Compound	Space group	Case	Theory	Result
cubic GaP	-	Nb substitutional on Ga, +1 charge state, electron spin 1/2, approximately tetragonal (D2d) center	HSE06	summed spin population Σρ(Ga) 0.12 electrons; summed spin population Σρ(Nb) 0.83 electrons; summed spin population Σρ(P) 0.05 electrons
wurtzite GaN	#186	Zn substitutional on Ga paired with a Zn substitutional on Ga, Q = -1, S = 1/2, point group ~Cs	PBEsol on HSE06 geometries	summed spin population Σρ(Ga) 0.01 electrons; summed spin population Σρ(N) 0.91 electrons; summed spin population Σρ(Zn) 0.08 electrons